crystal & theory & remark & result \\
\hline
cubic Si(110)/tetragonal CuGaSe$_{2}$(110) & r2SCAN+rVV10 & - & interface separation work (W$_{sep}$) 1.99 J m⁻²; shortest interatomic distance across the interface 2.25 angstrom; interface dipole energy 0.27 eV \\
P63/mmc Tc(0001) on R3m GeTe(11-20) & r2SCAN+rVV10 & this method failed a lab check: work of separation & interface separation energy 2.56 J m⁻² \\
Sr-terminated cubic perovskite-type SrVO$_{3}$(001) covered by Pd(111) & r2SCAN+rVV10 & - & work of interfacial separation per unit area 1.50 J m⁻²; adhesion energy W$_{ad}$ (capped at twice the metal's surface energy) 1.50 J m⁻²; θ$_{c}$ 102 deg; interfacial separation 2.90 angstrom \\
C49 ZrSi$_{2}$(001)/hexagonal Co(10$\bar{1}$1) & r2SCAN+rVV10 & - & interface separation energy 3.53 J m⁻²; shortest interatomic distance across the interface 2.25 angstrom; Φ(film) − Φ(substrate) -0.42 eV \\
cubic Bi$_{2}$Sn$_{2}$O$_{7}$(110)/zinc-blende ZnTe(110) & r2SCAN+rVV10 & - & interface separation energy 0.45 J m⁻²; shortest interatomic distance across the interface 1.96 angstrom; interface dipole potential -0.27 eV \\
Fe2P-type Pd$_{2}$Si(11$\bar{2}$1) covered by Tl(0001) & r2SCAN+rVV10 & - & work of interfacial separation per unit area 1.49 J m⁻²; adhesion energy W$_{ad}$ (capped at twice the metal's surface energy) 0.94 J m⁻²; θ$_{c}$ 0 deg; interfacial separation 2.10 angstrom \\
bilayer Co(OH)2 & r2SCAN+rVV10 & - & separation work 0.626 J m⁻²; tangential interface stiffness (K$_{t}$) 76.7 GPa/nm; gap between the layers' outermost nuclei 0.523 angstrom \\
I4/mmm WSi2(001) on P42/mmc PtS(101) & r2SCAN+rVV10 & this method failed a lab check: work of separation & interface separation energy 2.50 J m⁻² \\
P-3m1 HfTe2(0001) on Pnma SrZnO2(001) & r2SCAN+rVV10 & this method failed a lab check: work of separation & interface separation energy 0.50 J m⁻² \\
hexagonal Ti(10$\bar{1}$1)/cubic CdS(110) & r2SCAN+rVV10 & this method failed a lab check: work of separation & interface separation energy 2.69 J m⁻² \\
F-43m CdTe(100) on C2/m Al2O3(100) & r2SCAN+rVV10 & - & interface separation energy 0.30 J m⁻²; shortest interatomic distance across the interface 2.68 angstrom; interface dipole potential 0.66 eV \\
Ia-3 Lu2O3(110) on F-43m CdS(110) & r2SCAN+rVV10 & - & interface separation energy 0.79 J m⁻²; shortest interatomic distance across the interface 2.22 angstrom; interface dipole potential -1.59 eV \\
cubic CoAl(111)/hexagonal Sc$_{5}$Si$_{3}$(0001) & r2SCAN+rVV10 & - & interface separation energy 4.12 J m⁻²; shortest interatomic distance across the interface 2.20 angstrom; Φ(film) − Φ(substrate) 0.27 eV \\
trigonal La$_{2}$O$_{3}$(0001)/tetragonal PbClF(001) & r2SCAN+rVV10 & - & interface separation energy 0.46 J m⁻²; shortest interatomic distance across the interface 2.30 angstrom; interface dipole potential -1.37 eV \\
rhombohedral Zr$_{3}$O(0001)/benitoite-type BaTiSi$_{3}$O$_{9}$(11$\bar{2}$0) & r2SCAN+rVV10 & this method failed a lab check: work of separation & interface separation energy 2.29 J m⁻² \\
W-terminated tungsten carbide-type WC(0001) covered by Pb(111) & r2SCAN+rVV10 & - & work of interfacial separation per unit area 2.34 J m⁻²; adhesion energy W$_{ad}$ (capped at twice the metal's surface energy) 0.93 J m⁻²; θ$_{c}$ 0 deg; interfacial separation 2.47 angstrom \\
R-3m MoB2(10-14) on Pnma Co2Si(001) & r2SCAN+rVV10 & - & interface separation energy 4.00 J m⁻²; shortest interatomic distance across the interface 1.98 angstrom; Φ(film) − Φ(substrate) 0.08 eV \\
orthorhombic PtGe$_{2}$(010)/hexagonal ZrB$_{2}$(10$\bar{1}$1) & r2SCAN+rVV10 & - & interface separation energy 2.33 J m⁻²; shortest interatomic distance across the interface 2.12 angstrom; Φ(film) − Φ(substrate) 0.43 eV \\
P-6m2 WC(10-11) on P63/mmc MoS2(0001) & r2SCAN+rVV10 & this method failed a lab check: work of separation & interface separation energy 1.56 J m⁻² \\
Al-terminated 211 MAX-type V$_{2}$AlC(0001) covered by Co(0001) & r2SCAN+rVV10 & this method failed its lab check & work of interfacial separation per unit area 3.95 J m⁻²; adhesion energy W$_{ad}$ (capped at twice the metal's surface energy) 3.95 J m⁻²; θ$_{c}$ 57 deg \\
P63/mmc NiAs(10-10) on Ia-3 In2O3(110) & r2SCAN+rVV10 & this method failed a lab check: work of separation & interface separation energy 1.36 J m⁻² \\
cubic AlP(110)/tetragonal InGaP$_{2}$(100) [zincblende (110)], coincidence cell 2 & r2SCAN+rVV10 & - & interface separation work (W$_{sep}$) 2.06 J m⁻²; shortest interatomic distance across the interface 2.37 angstrom; interface dipole energy -0.14 eV \\
rhombohedral CaCN$_{2}$(01$\bar{1}$2)/tetragonal CuInSe$_{2}$(103) & r2SCAN+rVV10 & - & interface separation energy 0.56 J m⁻²; shortest interatomic distance across the interface 2.34 angstrom; interface dipole potential -2.20 eV \\
cubic HfC(100)/tetragonal Bi$_{2}$O$_{2}$Te(103) & r2SCAN+rVV10 & this method failed a lab check: work of separation & interface separation energy 1.11 J m⁻² \\
ferroelectric orthorhombic HfO$_{2}$(100)/orthorhombic ScAlN$_{2}$(010) [wurtzite (10-10)] & r2SCAN+rVV10 & - & interface separation energy 2.10 J m⁻²; shortest interatomic distance across the interface 2.06 angstrom; interface dipole potential 1.90 eV \\
cubic YPt$_{3}$(100)/phase III KNO$_{3}$(11$\bar{2}$0) & r2SCAN+rVV10 & this method failed a lab check: work of separation & interface separation energy 0.68 J m⁻² \\
GaP(100) on a BaSnF6(10-10) substrate & r2SCAN+rVV10 & - & interface separation energy 0.36 J m⁻²; shortest interatomic distance across the interface 2.23 angstrom; interface dipole potential 0.51 eV \\
hexagonal WN(10$\bar{1}$2)/h-YInO$_{3}$(10$\bar{1}$0) & r2SCAN+rVV10 & this method failed a lab check: work of separation & interface separation energy 2.87 J m⁻² \\
ZrO$_{2}$(001) (baddeleyite type) covered by Ru(0001) & r2SCAN+rVV10 & this method failed a lab check: a work of adhesion's change between two substrates & work of interfacial separation per unit area 1.67 J m⁻²; adhesion energy W$_{ad}$ (capped at twice the metal's surface energy) 1.67 J m⁻²; θ$_{c}$ 119 deg \\
cubic Nb$_{3}$Sn(111)/orthorhombic Ag$_{3}$PS$_{4}$(010) & r2SCAN+rVV10 & this method failed a lab check: work of separation & interface separation energy 2.90 J m⁻² \\
hexagonal Ti$_{5}$Si$_{3}$(10$\bar{1}$0)/cubic InP(110) & r2SCAN+rVV10 & this method failed a lab check: work of separation & interface separation energy 2.79 J m⁻² \\
tetragonal ZnGa$_{2}$S$_{4}$(100)/tetragonal HfO$_{2}$(001) & r2SCAN+rVV10 & - & interface separation energy 0.43 J m⁻²; shortest interatomic distance across the interface 2.81 angstrom; interface dipole potential -1.42 eV \\